r2SCAN+rVV10 gives Ru2O5 (space group C2/c) a bulk modulus K of 177 GPa. r2SCAN+U predicts that Li8Mn3Si4O15 (space group P21) has a bulk modulus K of 89 GPa. r²SCAN gives Ba5SrAuScHf2Ti2O18 (space group I-4m2) a bulk modulus K of 165 GPa. r²SCAN gives Cd4Nb2O9 (space group P-3c1) a bulk modulus K of 149 GPa.